DFT results

r²SCAN+rVV10//rev-vdW-DF2 run on Ru(acac)2(CO)2 adsorbed on Ru(0001) precovered with 15.7 Zn per nm², 1.59 nm² cell, acac: acetylacetonate (remark: the same calculation in rev-vdW-DF2 missed its lab check on clean surfaces) finished: binding energy to the surface (negative if bound) = -0.67 eV